crystal; space group; case; method; remark; defect formation enthalpy with the Fermi energy at midgap [eV]
CuNb13O33; C2/m; Cu on Nb's site, site 4i at 0.14 0 0.97, in the growth that favours it most; r2SCAN with HSE06 band edges; "further charges may be stable; By its imaginary polar vibration the perfect crystal would distort at 0 K, and these numbers are for the undistorted form"; 1.95
Zr2N2Se; #194; Nb_Zr, in the growth that favours it most; r2SCAN with HSE06 band edges; further charges may be stable; -0.12
HgCd2O3; #166; H_i, in equilibrium with the phases into which the crystal would decompose; r2SCAN with HSE06 band edges; -; 0.04
Ca4Nb2O9; #14; Cl_O, site 4e at 0.17 0.17 0.55, in the growth that favours it most; r2SCAN with HSE06 band edges; further charges may be stable; 0.13
Zr(PO4)F; #15; Ta_Zr, in the growth that favours it most; r2SCAN with HSE06 band edges; -; 0.12
WN2; Fd-3m; N on W's site, in equilibrium with the phases into which the crystal would decompose; r2SCAN with HSE06 band edges; "further charges may be stable; From another starting structure this defect rearranged the whole cell, so a lower form exists, its energies are upper limits, and its levels may be wrong"; 4.65
monoclinic dibarium magnesium disilicate; -; La_Ba, in the growth that favours it most; r2SCAN with HSE06 band edges; further charges may be stable; -0.57
BaLu2O4; #62; La_Ba, in the growth that favours it most; r2SCAN with HSE06 band edges; further charges may be stable; -1.09
Ba3In2O6; #139; La_Ba, site 2a at 0 0 0, in the growth that favours it most; r2SCAN with HSE06 band edges; "further charges may be stable; Its formation energy is below zero at every Fermi level, so either the crystal takes up this defect in bulk, or a competing phase that would limit it isn't listed"; -1.25
Ca9CdO10; #12; Co_Cd, in the growth that favours it most; r2SCAN with HSE06 band edges; further charges may be stable; 0.89
Sr3Ga4O9; P-1; Cl on O's site, site 2i at 0.3 0.64 0.91, in the growth that favours it most; r2SCAN with HSE06 band edges; -; 0.64
Zn4BeS5; #119; Zn_i, in the growth that favours it most; r2SCAN with HSE06 band edges; further charges may be stable; 2.07
Ruddlesden–Popper Sr3Ti2O7; I4/mmm; Ti on Sr's site, site 4e at 0 0 0.18, in the growth that favours it most; r2SCAN with HSE06 band edges; further charges may be stable; -1.96
pyrochlore-type scandium pyrosilicate; -; Mg_Sc, in the growth that favours it most; r2SCAN with HSE06 band edges; further charges may be stable; -0.40
Li4TaNb3O12; R3; Li on Nb's site, site 3a at 0 0 0.11, in the growth that favours it most; r2SCAN with HSE06 band edges; further charges may be stable; 3.42
In6TeO12; R-3; Gd on In's site, in the growth that favours it most; r2SCAN with HSE06 band edges; -; 0.54
MgZn3O4; #31; H_i, in the growth that favours it most; r2SCAN with HSE06 band edges; -; 0.59
Ba2OTe; #129; F_Te, in the growth that favours it most; r2SCAN+rVV10 with HSE06 band edges; -; -0.07
Cu2MoO4; Fddd; Ta on Mo's site, in the growth that favours it most; r2SCAN with HSE06 band edges; -; 1.00
Hf3GeO8; #121; Nb_Hf, site 4d at 0 0.5 0.25, in the growth that favours it most; r2SCAN with HSE06 band edges; further charges may be stable; -0.13
CaY2O4; #63; Ca_Y, in the growth that favours it most; r2SCAN with HSE06 band edges; further charges may be stable; -0.22
alpha-dibismuth trimolybdenum dodecaoxide; -; Bi_i, in the growth that favours it most; r2SCAN with HSE06 band edges; further charges may be stable; -0.66
Zn5SeS4; #119; Mn_Zn, site 4e at 0 0 0.2, in the growth that favours it most; r2SCAN with HSE06 band edges; further charges may be stable; 0.17
Sr5Ga6O14; #14; Co_Ga, site 4e at 0.1 0.73 0.74, in the growth that favours it most; r2SCAN with HSE06 band edges; -; 0.53